When CuHfGe2 in P4/nmm, #129 (r2SCAN structure) is calculated with HSE06 + Boltzmann transport with a constant relaxation time (remark: the same calculation in r2SCAN missed its lab check on Hall coefficients for a constant mean free path), the normal Hall coefficient at 295 K (low field along a, negative for n-type conduction) is 3.63 ×10⁻¹⁰ m³/C, the ordinary Hall coefficient R_0 in the low-field limit (T = 295 K, H ∥ c, negative for electrons) is 0.458 ×10⁻¹⁰ m³/C and the direction-averaged ordinary low-field Hall coefficient R_H at 295 K (negative for electrons) is 2.58 ×10⁻¹⁰ m³/C.

When TiSb2 in I4/mcm, #140 (r2SCAN structure) is calculated with r2SCAN + Boltzmann transport with a constant mean free path (remark: this method missed its lab check), the normal Hall coefficient at 295 K (low field along a, negative for n-type conduction) is -77.9 ×10⁻¹⁰ m³/C, the ordinary Hall coefficient R_0 in the low-field limit (T = 295 K, H ∥ c, negative for electrons) is 32.6 ×10⁻¹⁰ m³/C and the direction-averaged ordinary low-field Hall coefficient R_H at 295 K (negative for electrons) is -41.1 ×10⁻¹⁰ m³/C.

When Os2B3 in P63/mmc, #194 (r2SCAN structure) is calculated with PBEsol + Boltzmann transport with a constant relaxation time (remark: the same calculation in r2SCAN missed its lab check on Hall coefficients for a constant mean free path), the normal Hall coefficient at 295 K (low field along a, negative for n-type conduction) is 4.52 ×10⁻¹⁰ m³/C, the ordinary Hall coefficient R_0 in the low-field limit (T = 295 K, H ∥ c, negative for electrons) is -0.886 ×10⁻¹⁰ m³/C and the direction-averaged ordinary low-field Hall coefficient R_H at 295 K (negative for electrons) is 2.72 ×10⁻¹⁰ m³/C.

When B2 MgY (r2SCAN structure) is calculated with LAK + Boltzmann transport with a constant mean free path (remark: the same calculation in r2SCAN missed its lab check; the mean Hall coefficient's sign depends on the scattering that is assumed), the ordinary R_H at 295 K (low-field limit, negative if electron-like) is 1.55 ×10⁻¹⁰ m³/C.

When L12 Au3Cu (r2SCAN structure) is calculated with HSE06 + Boltzmann transport with a constant mean free path (remark: the same calculation in r2SCAN missed its lab check), the ordinary R_H at 295 K (low-field limit, negative if electron-like) is -0.757 ×10⁻¹⁰ m³/C.

We ran PBEsol + Boltzmann transport with a constant mean free path on In9Ni2K in P6/mmm, #191 (r2SCAN structure) (remark: the same calculation in r2SCAN missed its lab check; a component's sign depends on the scattering that is assumed) and found that its normal Hall coefficient at 295 K (low field along a, negative for n-type conduction) is 1.02 ×10⁻¹⁰ m³/C, its ordinary Hall coefficient R_0 in the low-field limit (T = 295 K, H ∥ c, negative for electrons) is 0.975 ×10⁻¹⁰ m³/C and its direction-averaged ordinary low-field Hall coefficient R_H at 295 K (negative for electrons) is 1.00 ×10⁻¹⁰ m³/C.

When SnAuMgLi in F-43m, #216 (r2SCAN structure) is calculated with LAK + Boltzmann transport with a constant mean free path (remark: the same calculation in r2SCAN missed its lab check; the lattice has imaginary phonons at 295 K in one or more functionals), the ordinary R_H at 295 K (low-field limit, negative if electron-like) is 2.17 ×10⁻¹⁰ m³/C.

We ran PBEsol + Boltzmann transport with a constant relaxation time on NiZrH in Cmcm, #63 (r2SCAN structure, axes a < c < b) (remark: the same calculation in r2SCAN missed its lab check on Hall coefficients for a constant mean free path; so anisotropic that a polycrystal's value can lie far from the mean) and found that its normal Hall coefficient at 295 K (low field along a, negative for n-type conduction) is -0.293 ×10⁻¹⁰ m³/C, its ordinary low-field Hall coefficient R_H for B ∥ b at 295 K (negative for electrons) is 0.293 ×10⁻¹⁰ m³/C, its ordinary Hall coefficient R_0 in the low-field limit (T = 295 K, H ∥ c, negative for electrons) is 2.79 ×10⁻¹⁰ m³/C and its direction-averaged ordinary low-field Hall coefficient R_H at 295 K (negative for electrons) is 0.930 ×10⁻¹⁰ m³/C.

We ran PBEsol + Boltzmann transport with a constant relaxation time on SnPd2Li in Fm-3m, #225 (r2SCAN structure) (remark: the same calculation in r2SCAN missed its lab check on Hall coefficients for a constant mean free path; the lattice has imaginary phonons at 295 K in one or more functionals) and found that its ordinary R_H at 295 K (low-field limit, negative if electron-like) is 0.248 ×10⁻¹⁰ m³/C.

We ran r2SCAN with spin–orbit coupling + Boltzmann transport with a constant mean free path on Pb3Zr5 in P63/mcm, #193 (r2SCAN structure) (remark: the same calculation in r2SCAN missed its lab check; a component's sign depends on the scattering that is assumed) and found that its normal Hall coefficient at 295 K (low field along a, negative for n-type conduction) is -2.90 ×10⁻¹⁰ m³/C, its ordinary Hall coefficient R_0 in the low-field limit (T = 295 K, H ∥ c, negative for electrons) is 7.62 ×10⁻¹⁰ m³/C and its direction-averaged ordinary low-field Hall coefficient R_H at 295 K (negative for electrons) is 0.609 ×10⁻¹⁰ m³/C.

When delta-SnAu in P63/mmc, #194 is calculated with PBEsol + Boltzmann transport with electron-phonon scattering (remark: the same calculation in r2SCAN missed its lab check on Hall coefficients for a constant mean free path), the normal Hall coefficient at 295 K (low field along a, negative for n-type conduction) is -1.50 ×10⁻¹⁰ m³/C, the ordinary Hall coefficient R_0 in the low-field limit (T = 295 K, H ∥ c, negative for electrons) is -1.65 ×10⁻¹⁰ m³/C, the direction-averaged ordinary low-field Hall coefficient R_H at 295 K (negative for electrons) is -1.55 ×10⁻¹⁰ m³/C and the lattice-scattering-limited Hall mobility at 295 K based on averages over directions is 15 cm² V⁻¹ s⁻¹.

When Ca2LiGe3 in Pnnm, #58 (r2SCAN structure, axes c < a < b) is calculated with HSE06 + Boltzmann transport with a constant relaxation time (remark: the same calculation in r2SCAN missed its lab check on Hall coefficients for a constant mean free path; so anisotropic that a polycrystal's value can lie far from the mean; numerically unsure, as it hardly conducts in one direction), the normal Hall coefficient at 295 K (low field along a, negative for n-type conduction) is 4.01 ×10⁻¹⁰ m³/C, the ordinary low-field Hall coefficient R_H for B ∥ b at 295 K (negative for electrons) is 12.7 ×10⁻¹⁰ m³/C, the ordinary Hall coefficient R_0 in the low-field limit (T = 295 K, H ∥ c, negative for electrons) is 12.5 ×10⁻¹⁰ m³/C and the direction-averaged ordinary low-field Hall coefficient R_H at 295 K (negative for electrons) is 9.75 ×10⁻¹⁰ m³/C.

When Pt2MoSi3 in Pmc21, #26 (r2SCAN structure, axes a < c < b) is calculated with HSE06 + Boltzmann transport with a constant mean free path (remark: the same calculation in r2SCAN missed its lab check; so anisotropic that a polycrystal's value can lie far from the mean), the normal Hall coefficient at 295 K (low field along a, negative for n-type conduction) is -4.82 ×10⁻¹⁰ m³/C, the ordinary low-field Hall coefficient R_H for B ∥ b at 295 K (negative for electrons) is 1.36 ×10⁻¹⁰ m³/C, the ordinary Hall coefficient R_0 in the low-field limit (T = 295 K, H ∥ c, negative for electrons) is 2.33 ×10⁻¹⁰ m³/C and the direction-averaged ordinary low-field Hall coefficient R_H at 295 K (negative for electrons) is -0.374 ×10⁻¹⁰ m³/C.

We ran r2SCAN + Boltzmann transport with a constant relaxation time on Chevrel-phase Mo6YSe8 (r2SCAN structure) (remark: this method missed its lab check on Hall coefficients for a constant mean free path; the mean Hall coefficient's sign depends on the scattering that is assumed; so anisotropic that a polycrystal's value can lie far from the mean) and found that its normal Hall coefficient at 295 K (low field along a, negative for n-type conduction) is 13.2 ×10⁻¹⁰ m³/C, its ordinary Hall coefficient R_0 in the low-field limit (T = 295 K, H ∥ c, negative for electrons) is -13.2 ×10⁻¹⁰ m³/C and its direction-averaged ordinary low-field Hall coefficient R_H at 295 K (negative for electrons) is 4.40 ×10⁻¹⁰ m³/C.

When Tl in P63/mmc is calculated with RPBE + Boltzmann transport with electron-phonon scattering (remark: the same calculation in r2SCAN missed its lab check on Hall coefficients for a constant mean free path; the phonons aren't converged), the normal Hall coefficient at 295 K (low field along a, negative for n-type conduction) is -1.33 ×10⁻¹⁰ m³/C, the ordinary Hall coefficient R_0 in the low-field limit (T = 295 K, H ∥ c, negative for electrons) is -0.437 ×10⁻¹⁰ m³/C, the direction-averaged ordinary low-field Hall coefficient R_H at 295 K (negative for electrons) is -1.04 ×10⁻¹⁰ m³/C and the lattice-scattering-limited Hall mobility at 295 K based on averages over directions is 3.9 cm² V⁻¹ s⁻¹.

When Al in Fm-3m (r2SCAN structure) is calculated with r2SCAN + Boltzmann transport with a constant mean free path (remark: this method missed its lab check), the ordinary R_H at 295 K (low-field limit, negative if electron-like) is -0.438 ×10⁻¹⁰ m³/C.

We ran r2SCAN with spin–orbit coupling + Boltzmann transport with a constant mean free path on Nb4SrO6 in P4/mmm, #123 (r2SCAN structure) (remark: the same calculation in r2SCAN missed its lab check; the mean Hall coefficient's sign depends on the scattering that is assumed; so anisotropic that a polycrystal's value can lie far from the mean; numerically unsure, as it hardly conducts in one direction) and found that its normal Hall coefficient at 295 K (low field along a, negative for n-type conduction) is 9.38 ×10⁻¹⁰ m³/C, its ordinary Hall coefficient R_0 in the low-field limit (T = 295 K, H ∥ c, negative for electrons) is -2.94 ×10⁻¹⁰ m³/C and its direction-averaged ordinary low-field Hall coefficient R_H at 295 K (negative for electrons) is 5.27 ×10⁻¹⁰ m³/C.

When Al2Sr3Ge2 in Immm, #71 (r2SCAN structure, axes a < b < c) is calculated with r2SCAN + Boltzmann transport with a constant mean free path (remark: this method missed its lab check; so anisotropic that a polycrystal's value can lie far from the mean), the normal Hall coefficient at 295 K (low field along a, negative for n-type conduction) is 0.122 ×10⁻¹⁰ m³/C, the ordinary low-field Hall coefficient R_H for B ∥ b at 295 K (negative for electrons) is 1.62 ×10⁻¹⁰ m³/C, the ordinary Hall coefficient R_0 in the low-field limit (T = 295 K, H ∥ c, negative for electrons) is 4.58 ×10⁻¹⁰ m³/C and the direction-averaged ordinary low-field Hall coefficient R_H at 295 K (negative for electrons) is 2.11 ×10⁻¹⁰ m³/C.

When TlSc3C in Pm-3m, #221 (r2SCAN structure) is calculated with PBEsol + Boltzmann transport with a constant mean free path (remark: the same calculation in r2SCAN missed its lab check; its Fermi surface is small, so slight doping could change this greatly), the ordinary R_H at 295 K (low-field limit, negative if electron-like) is -109 ×10⁻¹⁰ m³/C.

We ran HSE06 + Boltzmann transport with a constant relaxation time on Pd2SrGe2 in I4/mmm, #139 (r2SCAN structure) (remark: the same calculation in r2SCAN missed its lab check on Hall coefficients for a constant mean free path) and found that its normal Hall coefficient at 295 K (low field along a, negative for n-type conduction) is 1.73 ×10⁻¹⁰ m³/C, its ordinary Hall coefficient R_0 in the low-field limit (T = 295 K, H ∥ c, negative for electrons) is 0.104 ×10⁻¹⁰ m³/C and its direction-averaged ordinary low-field Hall coefficient R_H at 295 K (negative for electrons) is 1.19 ×10⁻¹⁰ m³/C.

We ran HSE06 + Boltzmann transport with a constant relaxation time on RhZr2 in I4/mcm, #140 (r2SCAN structure) (remark: the same calculation in r2SCAN missed its lab check on Hall coefficients for a constant mean free path; the lattice has imaginary phonons at 295 K in one or more functionals) and found that its normal Hall coefficient at 295 K (low field along a, negative for n-type conduction) is 1.75 ×10⁻¹⁰ m³/C, its ordinary Hall coefficient R_0 in the low-field limit (T = 295 K, H ∥ c, negative for electrons) is -1.59 ×10⁻¹⁰ m³/C and its direction-averaged ordinary low-field Hall coefficient R_H at 295 K (negative for electrons) is 0.634 ×10⁻¹⁰ m³/C.

We ran PBEsol + Boltzmann transport with a constant mean free path on BaMg2Si2 in I4/mmm (r2SCAN structure) (remark: the same calculation in r2SCAN missed its lab check) and found that its normal Hall coefficient at 295 K (low field along a, negative for n-type conduction) is -2.74 ×10⁻¹⁰ m³/C, its ordinary Hall coefficient R_0 in the low-field limit (T = 295 K, H ∥ c, negative for electrons) is -9.99 ×10⁻¹⁰ m³/C and its direction-averaged ordinary low-field Hall coefficient R_H at 295 K (negative for electrons) is -5.16 ×10⁻¹⁰ m³/C.

We ran r2SCAN with spin–orbit coupling + Boltzmann transport with a constant relaxation time on AuCd3 in P63cm (r2SCAN structure) (remark: the same calculation in r2SCAN missed its lab check on Hall coefficients for a constant mean free path) and found that its normal Hall coefficient at 295 K (low field along a, negative for n-type conduction) is 1.55 ×10⁻¹⁰ m³/C, its ordinary Hall coefficient R_0 in the low-field limit (T = 295 K, H ∥ c, negative for electrons) is 0.450 ×10⁻¹⁰ m³/C and its direction-averaged ordinary low-field Hall coefficient R_H at 295 K (negative for electrons) is 1.18 ×10⁻¹⁰ m³/C.

When delta′-Ti2N in I41/amd (r2SCAN structure) is calculated with r2SCAN + Boltzmann transport with a constant relaxation time (remark: this method missed its lab check on Hall coefficients for a constant mean free path; the mean Hall coefficient's sign depends on the scattering that is assumed), the normal Hall coefficient at 295 K (low field along a, negative for n-type conduction) is -1.07 ×10⁻¹⁰ m³/C, the ordinary Hall coefficient R_0 in the low-field limit (T = 295 K, H ∥ c, negative for electrons) is 0.220 ×10⁻¹⁰ m³/C and the direction-averaged ordinary low-field Hall coefficient R_H at 295 K (negative for electrons) is -0.642 ×10⁻¹⁰ m³/C.